Simulation summary

Compound; Symmetry; Case; Theory; Remark; Result
Au₃CuSn₃; #148; -; SG4; -; density of states within about 0.4 eV of the Fermi energy 0.386 states/eV per atom
Y₃Sc₃AsSe₅; #8; -; LDA; -; density of states within about 0.4 eV of the Fermi energy 0.513 states/eV per atom
Ni₂Pd₂Au₃In₂; #1; ordered variant in P1; HSEsol+SOC; -; density of states within about 0.4 eV of the Fermi energy 0.310 states/eV per atom
Fe₆In₂SnPb₃; #44; -; GGA-PBEsol; not the ground state; "density of states within about 0.4 eV of the Fermi energy 0.706 states/eV per atom; degree of spin polarisation around EF -34.35 %; largest single-site spin moment (m_max) 2.043 Bohr magnetons"
Zr₆SiGe₅; #5; -; r²SCAN; -; density of states within about 0.4 eV of the Fermi energy 0.348 states/eV per atom
PtAsS; #198; at the lattice parameters of PtSbS; HSE06; -; density of states within about 0.4 eV of the Fermi energy 0.409 states/eV per atom
Pd₁₀InHgSe₂; #139; -1% biaxial strain parallel to (001); r²SCAN; -; density of states within about 0.4 eV of the Fermi energy 0.336 states/eV per atom
Ba₂Nb₅O₉; #123; +1.5% biaxial strain parallel to (100); r2SCAN+D3(BJ)+SOC; -; "density of states within about 0.4 eV of the Fermi energy 0.180 states/eV per atom; E_strain 7.655 meV/atom; mean in-plane stress (negative in compression) 5.954 GPa"
ZrCo₂Al; #123; P4/mmm ordering, 67% unlike pairs; MS0; -; "density of states within about 0.4 eV of the Fermi energy 0.336 states/eV per atom; degree of spin polarisation around EF 57.69 %; largest single-site spin moment (m_max) 0.928 Bohr magnetons"
Ta₃WTi₂C₆; #164; ε_[11-20] = -0.5%, uniaxial; GGA-PBEsol; -; "density of states within about 0.4 eV of the Fermi energy 0.323 states/eV per atom; E_strain 0.387 meV/atom; stress along the uniaxial loading direction (positive for tension) -2.545 GPa"
Cd₄Sn₂S₃Se₃; #8; -; LDA; -; density of states within about 0.4 eV of the Fermi energy 0.151 states/eV per atom
In7Ge5; Pmm2; -; GGA-PBEsol; -; density of states within about 0.4 eV of the Fermi energy 0.409 states/eV per atom
MnAuZn₆; #123; ISPIN = 1; GGA-PBEsol; -; "density of states within about 0.4 eV of the Fermi energy 0.712 states/eV per atom; total energy relative to the ferromagnetically initialized calculation 624.9 meV per Mn atom"
V₆MnCo; #65; ordered variant in P4/mmm; r²SCAN; -; density of states within about 0.4 eV of the Fermi energy 0.841 states/eV per atom
VPtGa; #63; ε_[010] = -1.5%, uniaxial; r²SCAN; -; "density of states within about 0.4 eV of the Fermi energy 0.609 states/eV per atom; largest single-site spin moment (m_max) 1.768 Bohr magnetons"
LiMgPdSn; #129; -; GGA-PBEsol; -; "density of states within about 0.4 eV of the Fermi energy 0.295 states/eV per atom; energy difference ΔE with respect to the F-43m ordered configuration 66.12 meV/atom"
Zr₄S₂Se₅Te; #156; -1.5% biaxial strain parallel to (0001); rev-vdW-DF2; -; "density of states within about 0.4 eV of the Fermi energy 0.213 states/eV per atom; E_strain 4.250 meV/atom; mean in-plane stress (negative in compression) -1.879 GPa"
Mg₂Ta₃O₈; #12; -; HSE06; doubtful: a missing or small moment may come from starting with too little spin, or none; density of states within about 0.4 eV of the Fermi energy 0.117 states/eV per atom
MnPt2; I41/amd; -; OFR2; -; "density of states within about 0.4 eV of the Fermi energy 0.596 states/eV per atom; largest single-site spin moment (m_max) 3.783 Bohr magnetons"
Ir₆Al₅Si; #65; at the lattice parameters of Co₆Al₅Si; GGA-PBEsol; -; density of states within about 0.4 eV of the Fermi energy 0.491 states/eV per atom
Hf₂Pt₂SSe₇; #156; -; rev-vdW-DF2; -; density of states within about 0.4 eV of the Fermi energy 0.175 states/eV per atom
Ni₄Au₂CuAgPb₈; #12; 2 GPa; vdW-DF2; -; density of states within about 0.4 eV of the Fermi energy 0.554 states/eV per atom
Be₈HfTa₃; #69; -; HISS; -; density of states within about 0.4 eV of the Fermi energy 0.244 states/eV per atom
CoPt₂Ni₉; #164; +1% biaxial strain parallel to (0001); r²SCAN; -; "density of states within about 0.4 eV of the Fermi energy 0.909 states/eV per atom; degree of spin polarisation around EF -66.04 %; largest single-site spin moment (m_max) 2.018 Bohr magnetons; E_strain 3.113 meV/atom; mean in-plane stress (negative in compression) 4.228 GPa"